Calculated properties

Calculations on Ni2TeSe (Cm) with DFT-r2SCAN yield an average Bader volume of Ni of 13.4 Å3, an average Bader volume of Te of 28.8 Å3 and an average Bader volume of Se of 25.0 Å3.

Calculations on Ti5Ta5Si6 (Amm2) with DFT-r2SCAN yield an average Bader volume of Ti of 10.1 Å3, an average Bader volume of Ta of 16.7 Å3 and an average Bader volume of Si of 18.6 Å3.

Calculations on Cs3AtO4 (Imm2, orthorhombic) with r2SCAN+rVV10 yield an average Bader volume of Cs of 35.4 Å3, an average Bader volume of At of 23.1 Å3 and an average Bader volume of O of 18.1 Å3.

With r2SCAN+rVV10, we obtain for C6H18AsCl2NSi2 (P-1, triclinic) an average Bader volume of N of 16.8 Å3, an average Bader volume of H of 7.2 Å3, an average Bader volume of Si of 4.2 Å3, an average Bader volume of C of 14.2 Å3, an average Bader volume of As of 18.0 Å3 and an average Bader volume of Cl of 32.5 Å3.

With r2SCAN+U+rVV10, we obtain for CoCl2·H2O (Pna21, orthorhombic) an average Bader volume of Co of 10.2 Å3, an average Bader volume of O of 17.1 Å3, an average Bader volume of H of 2.0 Å3 and an average Bader volume of Cl of 27.1 Å3.

With r2SCAN+rVV10, we obtain for 1T-SnSe2 an average Bader volume of Sn of 16.7 Å3 and an average Bader volume of Se of 31.2 Å3.

With DFT-r2SCAN, we obtain for Cu3AsSe2S2 (C2, monoclinic) an average Bader volume of Cu of 14.1 Å3, an average Bader volume of As of 17.8 Å3, an average Bader volume of Se of 26.1 Å3 and an average Bader volume of S of 22.6 Å3.

Calculations on Mg2Rh4InSn (P4/mmm, tetragonal) with DFT-r2SCAN yield an average Bader volume of Mg of 5.1 Å3, an average Bader volume of Rh of 20.5 Å3, an average Bader volume of In of 15.7 Å3 and an average Bader volume of Sn of 16.3 Å3.

Calculations on LaRu2Al3 (Cmcm, orthorhombic) with DFT-r2SCAN yield an average Bader volume of La of 23.2 Å3, an average Bader volume of Ru of 28.8 Å3 and an average Bader volume of Al of 10.2 Å3.

With DFT-r2SCAN, we obtain for SmCu2Si2 (I4/mmm, tetragonal) an average Bader volume of Sm of 17.6 Å3, an average Bader volume of Cu of 13.9 Å3 and an average Bader volume of Si of 17.2 Å3.

With DFT-r2SCAN, we obtain for La3Ni13B2 (P6/mmm, hexagonal) an average Bader volume of La of 19.0 Å3, an average Bader volume of Ni of 12.8 Å3 and an average Bader volume of B of 7.8 Å3.

Calculations on PdAlIrO6 (P-31c, trigonal) with DFT-r2SCAN yield an average Bader volume of Pd of 11.5 Å3, an average Bader volume of Al of 3.1 Å3, an average Bader volume of Ir of 10.8 Å3 and an average Bader volume of O of 10.7 Å3.